At the DFT-PBEsol level, RbYTe₂ (R-3m) (remark: without LO-TO splitting) shows a highest optical phonon frequency at Γ of 180 1/cm.